First-principles data

Formula; Case; Functional; Remark; Result
gaseous TaF2Cl3; name: trichlorodifluorotantalum; binary-encounter-Bethe (BEB) theory on Hartree-Fock orbitals with an ωB97M-V threshold; not checked against measurements; total electron impact ionisation cross-section at 15 eV 0.713 Å²
gaseous GeF3Cl; name: chlorotrifluorogermane; binary-encounter-Bethe (BEB) theory on G0W0 levels//ωB97X-D3(BJ); not checked against measurements; "total electron impact ionisation cross-section at 15 eV 0.187 Å²; total electron impact ionisation cross-section at 20 eV 1.60 Å²; total electron impact ionisation cross-section at 30 eV 4.45 Å²; total electron impact ionisation cross-section at 50 eV 7.35 Å²; total electron impact ionisation cross-section at 70 eV 8.40 Å²; total electron impact ionisation cross-section at 100 eV 8.71 Å²"
gaseous CF2ClCF2Cl; name: 1,2-dichlorotetrafluoroethane; binary-encounter-Bethe (BEB) theory on G0W0 levels//ωB97X-D3(BJ); not checked against measurements; "total electron impact ionisation cross-section at 15 eV 0.644 Å²; total electron impact ionisation cross-section at 20 eV 2.78 Å²; total electron impact ionisation cross-section at 30 eV 7.03 Å²; total electron impact ionisation cross-section at 50 eV 11.5 Å²; total electron impact ionisation cross-section at 70 eV 13.0 Å²; total electron impact ionisation cross-section at 100 eV 13.5 Å²"